First-principles data

Ga2In3P2Sb3 (space group Cm), neutral Sb on the In site (next to 4 Sb), vs. pure elements, 30 atoms/cell; PBEsol; formation energy: 1.2 eV
V2TaTiO6 (space group R3), neutral Ta on the vanadium site (site 1 of 2), vs. pure elements, 40 atoms/cell; r²SCAN (remark: doubtful); formation energy: 1.5 eV
HfSHBr (space group R3m), free-standing 2D crystal, 1-layer; LDA (remark: doubtful); E_vac − E_CBM: 4.5 eV
ZnMnF4 (space group P21/c); HSEsol (remark: not the ground state); magnetization M: 0.8 μB per atom
Al2MnV(110) surface (space group F-43m), 16.6 Å thick; LDA; computed bandgap: 0.0 eV
BiNi2LaSb(100) surface (space group P4/nmm), 9.1 Å thick; MS-PBEl; density of states within about 0.2 eV of the Fermi energy: 0.632 states/eV per atom
NiHf4Ge (space group I422), neutral Hf on the Ni site, vs. pure elements, 24 atoms/cell; HSE06 (remark: doubtful: it includes the strain energy of another functional's geometry); formation energy: 2.2 eV
Cd2BaCs2Te4 (space group C2/m); HSE12; computed Eg (direct): 2.541 eV
TlNaFr2Cl6 (space group Fm-3m), Hg-on-Na substitution, substituted fraction x = 1/4; PBEsol; computed max. energy gap near EF: 1.079 eV; computed gap between the highest occupied and lowest unoccupied levels: 0.000 eV
Au3PdLa2Ge4 (space group P4mm), In-on-Au substitution (5-fold site), substituted fraction x = 1/12; r²SCAN; density of states within about 0.4 eV of the Fermi energy: 0.356 states/eV per atom
Pt3PdLa4Ge4N4 (space group I-42m); PET-OMat-S (machine-learned potential); formation enthalpy: -1.0 eV per atom
IrNb(001) surface (space group P21/m), 19.5 Å thick; HSE06 (remark: doubtful: it includes the strain energy of another functional's geometry); surface formation energy: 2.4 J m⁻²
ZnBa2 (space group I4/mcm); SevenNet-l3i5 (machine-learned potential); volume: 43 Å³/atom
Cd2GeAs4 (space group Pnma), vanadium-on-Cd substitution, substituted fraction x = 1/8; r²SCAN; net spin magnetisation per cell: 3 μ_B; largest local spin magnetic moment μ_spin: 2.477 μ_B
YB6 (space group Pm-3m), (110) surface, 11.5 Å film; HSE06 (remark: doubtful: it includes the strain energy of another functional's geometry); surface formation energy: 2.9 J m⁻²
Cd8TeSe4S3 (space group P3m1); r²SCAN; crystal density: 5.280 g/cc; average distance from each atom to its closest neighbor: 2.604 Å; length of lattice vector a: 8.622 Å; cell parameter along the c axis: 7.030 Å; mean S–neighbor distance (4 nearest neighbors): 2.571 Å; mean Te–neighbor distance (4 nearest neighbors): 2.801 Å